Simulation summary

PBE0 predicts that Au2 Br6 Ru1 [No. 148] has a largest local magnetic moment (spin contribution) of 0.781 μ_B.